First-principles data

According to optB86b-vdW on r²SCAN geometries, the point defect Zr_Si in TiSi (Pnma) (remark: not checked against measurements) has a solution energy of Zr relative to bulk Zr and bulk Si of 3.56 eV. At the LAK on r²SCAN geometries level, a Zn atom (neighbours O at 1.97, 2.03 and 2.14 Å; H at 1.55 Å; nearest metal Ga at 2.90 Å; 1.55 Å from the defect) at interstitial H (charge -1; as H on metal; nearest metals Zn at 1.6 Å, Zn at 2.2 Å, Zn at 2.4 Å, Zn at 2.8 Å and Ga at 2.8 Å) in amorphous Ga-Zn mixed oxide with a molar Ga-to-Zn ratio of 1:1 (remark: such values missed their lab check; a learned potential made the glass; usually not the lowest form at this charge; includes a lasting rearrangement of the glass; the sign means little, as η is near 1) shows a QCC C_Q for Zn-67 of -30.9 MHz and an EFG asymmetry parameter η of 0.95. According to r²SCAN, an O atom (of a hydroxyl; neighbours In at 2.15 Å (which has 6 O), In at 2.20 Å (6 O), In at 2.29 Å (6 O); H at 0.978 Å; 0.98 Å from the defect) at interstitial H (charge -1; as a hydroxyl; nearest metals In at 2.6 Å, In at 2.7 Å, In at 2.7 Å, In at 2.7 Å and In at 2.9 Å) in amorphous In2O3 (remark: such values missed their lab check; a learned potential made the glass; it may ionize in a larger cell; metals trap two of the electrons, and in HSE06 such forms are almost never as stable as charge +1) has a ¹⁷O quadrupolar coupling constant C_Q of -6.32 MHz and an EFG asymmetry parameter η of 0.17. At the r²SCAN level, the point defect La_Nb in Nb4N3 (I4/mmm) (lowest of the nonequivalent sites, elemental-reference or zero-vacancy-energy bounds for the rich limits, equilibrium with other compounds disregarded) (remark: not checked against measurements) shows a La impurity formation energy in the Nb-rich limit, referenced to bulk La of 1.66 eV and a La impurity formation energy in the N-rich limit, referenced to bulk La of 0.03 eV. At the harmonic transition-state theory on optB88-vdW//rev-vdW-DF2 level, the reaction Rh(cod)(Cp)* → Rh(cyclo[CH2CH2CHCHCH2CHCHCH])(Cp)* + H* on Rh(211) precovered with 1.1 (Cp) per nm² (1.78 nm² cell, cod: 1,5-cyclooctadiene) (remark: the same calculation in rev-vdW-DF2 missed its lab check on clean surfaces' barriers; an adsorbate's ring lies on the surface, and has nearly left its metal; may be too fast, as any rise to the separated fragments isn't counted) shows a log₁₀ of the forward rate constant k_f (s⁻¹) at 200 °C of 6.6, a log₁₀ of the forward rate constant k_f (s⁻¹) at 300 °C of 7.8 and a log₁₀ of the forward rate constant k_f (s⁻¹) at 400 °C of 8.6. According to r²SCAN, an O vacancy with added Cl near the interface of nitrided SiO2 on the polar faces of 4H-SiC (nitrided a-SiO2 on 4H-SiC(0001), Si face, interface 1, 0.9 Å into the SiO2) (remark: one site in one model; the same calculation in HSE06 missed its lab check) has a thermodynamic charge-state transition energy (+1/0) measured from the valence band top of 4H-SiC of 2.14 eV. At the r²SCAN level, Al3Sc (Pm-3m) (Cu3Au-type structure, (110) biaxial tension, in-plane strains equal, out-of-plane direction relaxed) (remark: past the first instability in r2SCAN) shows an effective elastic constant of the slowest sound wave at a biaxial strain of 14% of 8.9 GPa. According to transition-state theory on HSE06-D3(BJ)//r²SCAN+rVV10 with a ωB97M-V cluster correction, the reaction SiH3Cl(g) → SiH2Cl* + H* (dissociative adsorption; SiH2Cl goes to the Ge atom and H to the Sn atom) at the two atoms of one dimer (bare Ge and bare Sn) on otherwise H-terminated Ge(001)-(2×1) (2.56 nm² surface cell) (remark: r2SCAN+rVV10 missed its lab check on barriers) has a log10 of the reaction rate per free site in s⁻¹ from the gas at 1 Torr and 300 °C of -3.3, a log10 of the reaction rate per free site in s⁻¹ from the gas at 1 Torr and 400 °C of -2.6, a log10 of the reaction rate per free site in s⁻¹ from the gas at 1 Torr and 500 °C of -2.0, a log k (base 10, s⁻¹) referenced to the adsorbed state, T = 300 °C of 2.1, a log k (base 10, s⁻¹) referenced to the adsorbed state, T = 400 °C of 3.5 and a log k (base 10, s⁻¹) referenced to the adsorbed state, T = 500 °C of 4.6. At the rev-vdW-DF2//r²SCAN+rVV10 level, the reaction GeH3* → GeH2* + H* (decomposition of an adsorbed fragment; the group's H moves to a surface Si atom that is two bonds from its site) at the two atoms of one dimer (Si-GeH3 and Si-H) on otherwise clean Si(001)-2×1, with one Ge atom just under the site (2.36 nm² cell) (remark: r2SCAN+rVV10 missed its lab check on barriers; a lower path may exist; may be too high, as neighbouring dimers tilt alike at a saddle) shows an energy barrier of 0.68 eV and a reverse reaction barrier of 0.25 eV. At the HSE06 level, S on O's site next to a vacancy of O in monoclinic HfO2 (P21/c) (on the O site with 3 Hf neighbours at a mean 2.08 Å and the O site with 3 Hf neighbours at a mean 2.08 Å, net spin 1 μB at charge +1 and 0 μB at charge 0, in a metastable form at charge 0) (remark: the host also self-traps holes; such values missed their lab check) shows a free-to-bound emission linewidth at 0 K (hole capture in charge state 0) of 0.46 eV. According to r²SCAN+rVV10, the reaction S(g) → S(surface) on initially bare W(110), after adsorbing 4.7 S per nm² (0.85 nm² cell) (remark: this method missed its lab check) has a mean ΔE_rxn from zero up to this coverage of -6.49 eV. According to transition-state theory on HSE06-D3(BJ)//r²SCAN+rVV10, the etch step (*O)SiF3 + CF2(g) → SiF3-CF2-*O (CF2 inserting into the Si-O back bond; once the site has reacted with 2 HF) on amorphous SiO2 surface with 4.1 fluorine atoms per square nanometer (reactive Si starting with F, F, F, O neighbours at 1.56, 1.57, 1.57, 1.60 Å, losing its 1.60 Å bond, 1.45 nm² simulation cell) (remark: r2SCAN+rVV10 missed its lab check on barriers; one patch of a glass that a learned potential made; one site of one small amorphous model; the surface is metastable, as it has a lower form) has a log10 of the reaction rate per free site in s⁻¹ from the gas phase at 1 Torr and 25 °C of -13.4, a log10 of the reaction rate per free site in s⁻¹ from the gas phase at 1 Torr and 250 °C of -7.8, a log10 of the reaction rate per free site in s⁻¹ from the gas phase at 1 Torr and 600 °C of -4.7, a decadic logarithm of the barrier-crossing rate constant in s⁻¹ from the adsorbed state at 25 °C of -6.8 and a decadic logarithm of the barrier-crossing rate constant in s⁻¹ from the adsorbed state at 250 °C of 0.0. At the r²SCAN+rVV10 level, the added Co atom (originally bonded to 4 Cl) carrying 2 THF on CoCl2(10-14) carrying one additional CoCl2 formula unit (1.49 nm² surface cell) shows a Bader charge of the Co atom of 1.26 e, a sum of the Bader charges of the ligands of 0.14 e, an outward displacement of the Co atom of 1.88 Å, a minimum Co-surface bond length of 2.25 Å and a number of bonds still linking the Co atom to the surface of 1. According to r²SCAN, a free-standing wire, 1.56 nm across and running along [001], of ZrSi2 (Cmcm) (wire stoichiometry Zr14Si28, 42 atoms in the 1D unit cell) (remark: partly reconstructed from the ideal cut) has an average change in bond distances from the unrelaxed bulk cut to the optimized geometry of -0.4 % and a largest center-to-center distance between atoms across the nanowire of 14.6 Å. At the r²SCAN-D4//ωB97X-D3(BJ) level, the gas-phase ion-pair formation e⁻ + Pt(OH)(dmap) → Pt(OH)⁻ + dmap⁺ (rearranged) + e⁻ (dmap: 1-dimethylamino-2-propoxo) (remark: not checked against measurements) shows a 0 K thermochemical threshold energy of 6.83 eV. According to DD-r²SCAN, interstitial P in zinc-blende InP (F-43m) (net spin 1 μB at charge 0 and 0 μB at charge -1) (remark: such values missed their lab check) has a free-to-bound emission linewidth at 0 K (hole capture in charge state -1) of 0.13 eV. At the r²SCAN+rVV10//rev-vdW-DF2 level, the reaction COOH* → CO2* + H* on Al/Ru-terminated RuAl(110) (remark: the same calculation in rev-vdW-DF2 missed its lab check; the slab's lower magnetic state isn't used) shows a forward activation barrier from the adsorbed reactant of 1.02 eV. According to r²SCAN, the point defect Na_Ga in wurtzite GaN (charge -2, C3v symmetry, local vibrational mode: the highest of 7, mostly of atoms other than the defect's Na, 2-fold degenerate) (remark: may lie within the host's longitudinal optical band) has a highest single-atom kinetic energy fraction of the mode among 3 N neighbors at 2.19 Å from the defect Na atom of 0.27, a proportion of the vibrational mode's kinetic energy carried by an N neighbour 2.19 Å away from the Na of the defect (2nd greatest share of 3 such neighbours) of 0.26, a fraction of the mode's kinetic energy on an N atom 2.19 Å from the defect's Na (3rd largest fraction among 3 such atoms) of 0.21 and a fractional contribution to the kinetic energy of the mode from one nitrogen atom located 2.20 Å from the defect sodium of 0.04. According to r²SCAN-D4//ωB97X-D3(BJ), the gas-phase ion-pair formation e⁻ + MoOCl(NMe2) → MoOCl⁻ + NMe2⁺ (rearranged) + e⁻ (remark: not checked against measurements; a ground state's spin is unsure) has a 0 K thermochemical threshold energy of 7.98 eV. According to PW6B95-D3(BJ)//ωB97X-D3(BJ), the homogeneous gas-phase protolytic reaction between In(NH2)2Cl and NH3 producing In(NH2)3 and HCl has a ΔH_r(T = 298 K) of 116.6 kJ mol⁻¹. At the r²SCAN+rVV10 level, (Y, Mo) co-doped anatase TiO2 (2 Y_Ti + 1 Mo_Ti in 16 f.u.) (energetically preferred among sampled configurations, mechanically free) (remark: this method missed its lab check; the rutile cell is partly reconstructed; the rutile cell can't hold a distortion that may lower it; these methods wrongly put other TiO2 phases below rutile) shows a ΔE_tot w.r.t. the rutile-type phase of 11.8 meV per formula unit. At the DD-RSH-CAM level, Pd on Al's site in YAl3N4 (Cm) (an ordered alloy, on the 2a site with 4 N neighbours at a mean 1.95 Å) (remark: less sure for a partly filled d or f shell) shows a transition level ε(3+/2+) measured from the VBM of 1.15 eV, a transition level ε(3+/2+) measured down from the CBM of 3.11 eV, a transition level ε(2+/0) measured from the VBM of 1.34 eV, a transition level ε(2+/0) measured down from the CBM of 2.92 eV, a transition level ε(0/-) measured from the VBM of 1.93 eV and a transition level ε(0/-) measured down from the CBM of 2.33 eV. At the BEEF-vdW on rescaled rev-vdW-DF2 geometries level, outward H diffusion at stepped Ir(211) (H coverage 15.1 atoms/nm² (11 per cell), most weakly bound atom moving from its most stable subsurface site (depth ≤ 2.15 Å) to its most stable surface site, the rest staying adsorbed) (remark: not checked against measurements; a lower route may have been missed) shows an overall activation barrier E_a (not ZPE-corrected) of 0.01 eV. According to r²SCAN+rVV10, a metal-ferroelectric-metal stack of (001)-oriented P4mm PbZr0.5Ti0.5O3 and Pd(001) electrodes at zero bias (16 cation planes thick, ending in (Zr,Ti)O2 below and PbO above, ordered alloy, fcc Pd strained to fit the film, single domain, polarized toward the top interface) (remark: not checked against measurements) has a ratio of the out-of-plane polarization in the middle of the film to that of the bulk of 102 %. At the r²SCAN on HSE06 geometries level, the F_O-La_Zr complex in ZrSiO4 (I41/amd) (charge +1, spin 1/2, about C1 symmetry, nucleus: Zr with 8 O at 2.05 to 2.31 Å, 2.11 Å from the atom with the most spin) (remark: the defect's images may have set the spin's place) shows an e²qQ/h (⁹¹Zr) of -26.5 MHz and a ∫(ρ↑ − ρ↓) dV over the atom's Voronoi cell of -0.012 electrons. According to r²SCAN, a Ga atom (bonded to 5 O; 3.58 Å from the defect) at interstitial H (charge +1; as a hydroxyl; nearest metals Zn at 2.4 Å, Ga at 2.6 Å, In at 2.7 Å, Ga at 2.9 Å and Ga at 3.3 Å) in amorphous In-Ga-Zn-O (In:Ga:Zn = 1:4:1) (remark: such values missed their lab check; a learned potential made the glass; the sign means little, as η is near 1) has a nuclear quadrupole coupling constant C_Q of ⁷¹Ga of -18.6 MHz and an EFG asymmetry parameter η of 0.97. At the HSE06 level, the point defect Ca_Al in Al7BN8 (Cm) (ordered alloy, Wyckoff 4b, NN: 4 N, d_avg = 1.90 Å, Δμ_i = 0 vs. pure elements) (remark: a lower state may be missing; not checked against measurements) shows a defect formation enthalpy with the Fermi energy at midgap of 3.07 eV, a most stable charge state with the Fermi level at midgap of -1 e and a formation energy in the -1 charge state with the Fermi level at the valence band maximum of 5.59 eV. According to HISS, an O vacancy in the interfacial region of orthorhombic HfO2(100) on amorphous Al2O3 (1.9 Å into the amorphous Al2O3 from interface 2, at a site bonded to 3 Al, Fermi level at the VBM of orthorhombic HfO2, against O2 molecules) (remark: one site in one model; a lower structure may be missing; not checked against measurements) has a defect formation energy E_f for q = +2 of -2.02 eV. At the HSE06 level, the point defect Gd_Sb in BiSbTe3 (P2/m) (atomically ordered alloy) (remark: this method missed its lab check) shows an only stable charge state q of 0.00 e. According to harmonic transition-state theory on RPBE//rev-vdW-DF2, CH3CH2I* → CH3CHI* + H* on Mo(110) precovered with 4.5 N(CH3)2/nm² (surface cell area 1.12 nm²) (remark: the program warned about an electronic state; the layer rearranges into a higher form than its reference, and a lower one may exist; may be too fast, as any rise to the separated fragments isn't counted; a reactant or product has no intact minimum; further bonds break past the saddle; the reactant is unbound in this method, so this means little) has a log₁₀ of the forward rate constant k_f (s⁻¹) at 200 °C of -14.4, a log₁₀ of the forward rate constant k_f (s⁻¹) at 300 °C of -9.9 and a log₁₀ of the forward rate constant k_f (s⁻¹) at 400 °C of -6.7. At the r²SCAN+rVV10//rev-vdW-DF2 level, CH3 adsorbed on Si-terminated tetragonal MoSi2(112) precovered with 19.4 Mo per nm² (1.24 nm² cell) (remark: the same calculation in rev-vdW-DF2 missed its lab check on clean surfaces; the surface itself rearranges; the layer rearranges into a lower form than its reference) shows an E_ad (negative = bound) of -2.99 eV and an E_ads − E_ads(clean surface), positive if weaker of -0.19 eV. At the HSE06 on r²SCAN geometries level, a Ga atom (bonded to 5 O; 3.39 Å from the defect) at an O vacancy with one H 2.1 Å away (charge -1; as H on metal; the missing O was bonded to 3 Ga; the metals nearest to the vacant site are Ga at 1.5 Å, Ga at 1.6 Å, Ga at 2.1 Å, Ga at 3.2 Å and Zn at 3.3 Å) in amorphous Ga-Zn oxide (Ga:Zn = 5:1) (remark: such values missed their lab check; a learned potential made the glass; metals trap two of the electrons) shows a nuclear quadrupole coupling constant C_Q of ⁷¹Ga of 27.3 MHz.